Within r2SCAN meta-GGA, orthorhombic B4 Mo1 Sc1 (Pmma) (spin-orbit: if heavy) is found to have a phonon-limited resistivity at 300 K along the best direction in r2SCAN, with any correction for spin-orbit coupling of 17.45 μΩ cm, a ratio of the highest to the lowest resistivity by direction in r2SCAN, with any correction for spin-orbit coupling of 1.48, a phonon-limited resistivity at 77 K by Ziman's formula in r2SCAN, with any correction for spin-orbit coupling of 2.06 μΩ cm, a rise of the phonon-limited resistivity with temperature at 300 K in r2SCAN, with any correction for spin-orbit coupling of 0.448 % per K, a Drude lifetime of the electrons at 300 K in r2SCAN, with any correction for spin-orbit coupling of 10.6 fs and a plasma energy in r2SCAN, with any correction for spin-orbit coupling of 4.83 eV. Within DD-RSH-CAM with spin-orbit coupling, orthorhombic Bi1 Mg2 O6 V1 (Pnma) is found to have a calculated band gap of 5.6 eV. Y3Sc2Al3O12 (Ia-3d) was studied in r2SCAN meta-GGA, where its electronic permittivity by r2SCAN equals 3.66. Within r2SCAN meta-GGA, Nb8RhSi2Sb4 (I-42m) is found to have a density of 8.48 g/cm³, an energy above competing phases of 18 meV/atom, a cohesive energy of 5.64 eV/atom and a states at Fermi level of 0.52 per eV per atom.